Simulation summary

Formula, Symmetry, System, Functional, Remark, Result
ScVC₂, "R-3m, No. 166", "(11-20) surface, 7.7 Å thick", GGA-PBE, -, density of states within about 0.2 eV of the Fermi level 0.409 states/eV per atom
TiNiGe₂, "Pmn2₁, No. 31", "(100) surface, 5.8 Å thick", GGA-PBEsol, -, density of states within about 0.2 eV of the Fermi level 0.787 states/eV per atom
TiPdZn₂, "P4/mmm, No. 123", "(110) surface, 6.4 Å thick", GGA-PBE, -, density of states within about 0.2 eV of the Fermi level 0.823 states/eV per atom
WMo₂, "Cmmm, No. 65", "(010) surface, 6.6 Å thick", GGA-PBEsol, -, density of states within about 0.2 eV of the Fermi level 0.818 states/eV per atom
FeOCl, Pmmn, "sheet, 1 layer", optB88-vdW, not the ground state, density of states within about 0.2 eV of the Fermi level 0.932 states/eV per atom; spin polarisation near the Fermi level -39.00 %; largest spin moment on one atom 3.559 μB
4H(b)-tantalum(IV) selenide, -, "two-dimensional structure, 3-layer slab", PBE+D3(BJ), -, density of states within about 0.2 eV of the Fermi level 0.582 states/eV per atom
D03 TaW₃, -, "(110) surface, 9.0 Å thick", GGA-PBE, -, density of states within about 0.2 eV of the Fermi level 0.727 states/eV per atom
Cr (elemental chromium), -, "(111) surface slab, approximately 11 Å thick, with Mn on the outermost Cr sites", WC, -, density of states within about 0.2 eV of the Fermi level 0.824 states/eV per atom
WVO4, Cmmm, "(010) surface, 3.4 Å film", GGA-PBE, -, density of states within about 0.2 eV of the Fermi level 0.672 states/eV per atom; spin polarisation near the Fermi level 68.93 %; largest spin moment on one atom 2.047 μB
α-elemental iron, -, "(001) surface, 4.3 Å thick", GGA-PBE, -, density of states within about 0.2 eV of the Fermi level 1.201 states/eV per atom; spin polarisation near the Fermi level -67.29 %; largest spin moment on one atom 2.891 μB
NaCl-type tin monoarsenide, -, -, GGA-PBE, doubtful, density of states within about 0.2 eV of the Fermi level 0.326 states/eV per atom
BaAlSi, "P-6m2, No. 187", "(11-20) surface, 4.3 Å thick", GGA-PBEsol, doubtful, density of states within about 0.2 eV of the Fermi level 1.199 states/eV per atom
TaFeP, Pnma, "(010) surface, 7.1 Å film", GGA-PBEsol, doubtful, density of states within about 0.2 eV of the Fermi level 0.822 states/eV per atom
NiAgIn₃, "P3m1, No. 156", "(11-20) surface, 4.6 Å thick", GGA-PBE, doubtful, density of states within about 0.2 eV of the Fermi level 0.591 states/eV per atom
LiAgTa₂Te₆, "C2/m, No. 12", -, r²SCAN, doubtful, density of states within about 0.2 eV of the Fermi level 0.117 states/eV per atom
2H-tantalum disulphide, "P6₃/mmc, No. 194", "two-dimensional structure, 3-layer slab", PBE+D3(BJ), -, density of states within about 0.2 eV of the Fermi level 0.737 states/eV per atom
MoGe₂ (molybdenum digermanide), -, "(001) surface slab, approximately 12 Å thick, with As on the outermost Ge sites", LDA, -, density of states within about 0.2 eV of the Fermi level 0.793 states/eV per atom
MnP-type platinum monogermanide, "Pnma, No. 62", "(010) surface, 3.7 Å thick", LDA, -, density of states within about 0.2 eV of the Fermi level 0.332 states/eV per atom
In4Te3, R-3m, "(10-11) surface, 3.7 Å film", r²SCAN, doubtful, density of states within about 0.2 eV of the Fermi level 0.444 states/eV per atom
3R-niobium(IV) selenide, -, "two-dimensional structure, 4-layer slab", PBE+D3(BJ), -, density of states within about 0.2 eV of the Fermi level 0.876 states/eV per atom
Ta₂AsP, "Imm2, No. 44", "(010) surface, 6.8 Å thick", GGA-PBE, -, density of states within about 0.2 eV of the Fermi level 0.506 states/eV per atom
LiZrNbCu, "Pmm2, No. 25", "(010) surface, 15.2 Å thick", r²SCAN, -, density of states within about 0.2 eV of the Fermi level 0.853 states/eV per atom
SnSi, -, "(100) surface slab, approximately 11 Å thick, with Ge on the outermost Si sites", PBE+rVV10L, doubtful, density of states within about 0.2 eV of the Fermi level 0.387 states/eV per atom
Ag (metallic silver), -, "(001) surface slab, approximately 12 Å thick, with Cu on the outermost Ag sites", r²SCAN, -, density of states within about 0.2 eV of the Fermi level 0.247 states/eV per atom